1. Si(110), with one H on each top Si atom, etch step (*Si)(*SiH)2SiH + H2O(g) + H2O(g) → (*Si)(*SiH)2Si(OH) + H2(g) + H2O(g) (H2O replacing H, with a second H2O as the proton's relay), 1.25 nm² cell: r²SCAN+rVV10 (remark: this method missed its lab check on barriers) activation energy from the adsorbed state 1.31 eV, E(TS) − E(separated reactants) 0.78 eV, reverse barrier from the adsorbed products 1.71 eV
2. F-terminated α-quartz SiO2(0001) (9.7 F/nm²), etch step (*O)SiF3 + HF(g) + H2O(g) → *OH + H2O(g) + SiF4(g) (HF breaking the last Si-O back bond, with H2O as the proton's relay; once the site has reacted with 1 HF), 1.44 nm² surface cell: r²SCAN+rVV10 (remark: this method missed its lab check on barriers; a higher saddle may lie on the way; the saddle covers only a later part of the step) activation energy from the adsorbed state 0.88 eV, E(TS) − E(separated reactants) 0.03 eV, overall energy barrier (largest increase from any state to a subsequent one, including desorption) 1.20 eV
3. H/Si(001)-(2×1), H-covered everywhere but the reaction site, reaction SiH3CH3(g) → SiH3* + CH3* (dissociative adsorption; SiH3 goes to the Ge atom and CH3 to the Si atom) at neighbouring atoms of two dimers in one row (bare Si and bare Ge), 2.36 nm² surface cell: r²SCAN+rVV10 (remark: this method missed its lab check on barriers) activation energy from the adsorbed state 1.11 eV, apparent activation energy (TS relative to the separated reactants) 0.61 eV, ΔE‡_rev 2.93 eV
4. adsorbate-free β-Si3N4(0001), etch step CF4(g) → CF2 (on 1 N) + 2 F (each on 1 Si) (CF4 breaking its C-F bond), 1.50 nm² surface cell: rev-vdW-DF2//r²SCAN+rVV10 (remark: not checked against measurements; the surface is metastable, as it has a lower form) activation energy from the adsorbed state 0.39 eV, energy of the transition state relative to the isolated reactants 0.16 eV, activation barrier in the reverse direction 4.87 eV, overall activation energy, taken as the largest climb from any state to a later one 0.39 eV
5. fluorinated α-Al2O3 (0001) surface with an F coverage of 10.2 nm⁻², ligand transfer F* + Hhfac → hfac* + HF, which hands hfac to a top Al atom (originally bonded to 2 O and 2 F), 1.37 nm² surface cell: ωB97M-V//r²SCAN+rVV10 (remark: r2SCAN+rVV10 missed its lab check on barriers; the starting site has a lower form) activation energy from the adsorbed state 0.69 eV, energy of the transition state relative to the isolated reactants -0.59 eV, reverse barrier from the adsorbed products 0.39 eV, overall barrier including desorption (largest rise from any state to a later one) 0.69 eV